Calculated properties

Compound & Space group & Functional & Worst-axis ρ_0λ [×10⁻¹⁶ Ω m²] & Transport spin polarisation [%] \\
\hline
Zr3Fe8Al & P3m1 & r2SCAN meta-GGA & 28.6 & 41 \\